α-Si3N4 [P31c], Pt on Si's site, on the 6c site with 4 N neighbours at a mean 1.74 Å, in the growth that favours it most, with chemical potentials relative to the elements of -0.36 eV for Pt and -1.6 eV for Si | r²SCAN with HSE06 band edges (remark: an unsure finite-size correction; not checked against measurements) | defect formation energy at the valence band maximum (q = -3) 17.90 eV | defect formation energy at the valence band maximum (q = -4) 22.52 eV
InAs, point defect Cd_In, in the growth that favours it most, with chemical potentials relative to the elements of -0.19 eV for Cd and -0.62 eV for In | r²SCAN+rVV10 with HSE06 band edges + a hydrogenic model with r²SCAN's band mass (remark: not checked against measurements) | defect formation energy at the valence band maximum (q = 0) 0.73 eV
GaP, point defect C_P, in the growth that favours it most, with chemical potentials relative to the elements of 0 eV for C and -1.05 eV for P | r²SCAN with HSE06 band edges (remark: not checked against measurements) | defect formation energy at the valence band maximum (q = -1) 2.33 eV | defect formation energy E^f for a mid-gap Fermi level 1.20 eV
polar orthorhombic ZrO₂, point defect Re_Zr, in the growth that favours it most, with chemical potentials relative to the elements of 0 eV for Re and -6.26 eV for Zr | r²SCAN with HSE06 band edges (remark: not checked against measurements) | defect formation energy at the valence band maximum (q = +3) -5.33 eV | defect formation energy at the valence band maximum (q = +2) -3.62 eV | defect formation energy at the valence band maximum (q = +1) -1.63 eV | defect formation energy at the valence band maximum (q = 0) 1.48 eV | defect formation energy at the valence band maximum (q = -1) 5.65 eV | defect formation energy at the valence band maximum (q = -2) 10.23 eV